DFT results

With transition-state theory on RPBE//r²SCAN+rVV10, we obtain for the reaction Si3H8(g) + H* → SiH3* + Si2H6(g) (exchange with a surface group; the molecule's Si atom gives one of its own H atoms to the leaving group, and takes the surface's) at a surface Si atom on H/Si(001)-(2×1) with ε∥ = −3.0% (periodic surface cell, 2.22 nm²) (remark: not checked against measurements; a higher saddle may lie on the way; a lower path may exist) a log10 of the rate of crossing the barrier in s⁻¹ (from the gas at 1 Torr, per free site, 400 °C) of -13.0, a log10 of the rate of crossing the barrier in s⁻¹ (from the gas at 1 Torr, per free site, 600 °C) of -9.6, a log10 of the rate of crossing the barrier in s⁻¹ (from the gas at 1 Torr, per free site, 800 °C) of -7.4 and a log10 of the rate of crossing the barrier in s⁻¹ (from the gas at 1 Torr, per free site, 1000 °C) of -5.9.
With PBEsol, we obtain for the polar Pca2₁ phase of ZrO<sub>2</sub> with 12.5 cat.% Lu and 12.5 cat.% Nb (stress-free boundary conditions, one quasirandom Zr<sub>24</sub>Lu<sub>4</sub>Nb<sub>4</sub>O<sub>64</sub> simulation cell, whole-cell polarization switching that swaps polar and spacer layers) (remark: not checked against measurements) an energy of the reversed state relative to the start, with the dopants left in place of -3.2 meV per formula unit and a spontaneous polarization (half the charge switched along c) of 54.1 μC/cm².
Calculations on an ordered monolayer of the silanetriol C8H20O3Si (O-H* + R-Si(OH)3 → O-Si(OH)2R* + H2O, R = octyl) on α-quartz SiO<sub>2</sub>(0001) surface with a geminal silanol density of 9.7 nm⁻² (1-molecule cell, 4.87 molecules/nm²) with rev-vdW-DF2 (remark: the silanes aren't cross-linked) yield a number of gauche bonds in the tails of 0 per cell, a mean number of bonds to the surface of 1 per molecule and a bond length from the molecule's Si to the surface's O of 1.67 Å.
With transition-state theory on rev-vdW-DF2//r²SCAN+rVV10, we obtain for the reaction [C2H3O2]* + MoOF4 → F* + [C2H3O2]MoOF3* at a full inhibitor layer of acetic acid (bound by AcOH + OH* → C2H3O2* + H2O; 5.4 per nm²), less one molecule per cell, on amorphous Al2O3 with 7.2 OH per nm² (1.11 nm² cell, gas at 10 Pa) (remark: not checked against measurements; an unconfirmed saddle; one patch of a glass that a learned potential made; the reference layer relaxed to a lower form; the slab has a lower form; with estimated vibrations) a log10 of the rate constant of the reaction from the adsorbed state in s⁻¹ (400 °C) of 6.9.
Calculations on cleavage along a (0001) plane doped with Sc at Co sites in Co [P6<sub>3</sub>/mmc] (Sc areal density 4.78 nm⁻², i.e. 1 per 4 in-plane primitive cells, uncharged cell, interlayer spacing 1.98 Å at the cut) with PBEsol yield a rigid separation energy (at a rigid opening of 0.25 Å) of 0.360 J/m², a rigid separation energy (at a rigid opening of 0.45 Å) of 0.936 J/m², a rigid separation energy (at a rigid opening of 0.56 Å) of 1.288 J/m², a rigid separation energy (at a rigid opening of 0.65 Å) of 1.577 J/m², a rigid separation energy (at a rigid opening of 0.9 Å) of 2.329 J/m² and a rigid separation energy (at a rigid opening of 1.4 Å) of 3.467 J/m².
Calculations on a hydroxyl's O at interstitial H (charge +1) in amorphous gallium zinc oxide with an atomic Ga:Zn ratio of 1:5 with LAK ΔSCF on r²SCAN geometries (remark: a learned potential made the glass; some sites include a lasting rearrangement of the glass) yield a scatter (1σ) of the core-level O 1s binding-energy shift (over 8 sites) of 0.31 eV.
Calculations on Al on Au's site paired with one Au vacancy in AuAl [P21/m] (cell with β = 92°) with RPBE (remark: not checked against measurements) yield a binding energy (positive if they attract) (Au vacancy and Al on Au's site) of 0.13 eV.
With transition-state theory on r²SCAN+rVV10, we obtain for MoCl5 adsorbed on a full inhibitor layer of trimethylamine (bound by NMe3 → C3H8N* + ½ H2; 3.4 per nm²), less one molecule per cell, on bare (110) face of tungsten (1.48 nm² periodic slab, gas held at 10 Pa) (remark: not checked against measurements; with estimated vibrations) a log10 of the equilibrium fractional coverage by the intact molecule, ignoring reactions (400 °C) of 0.0.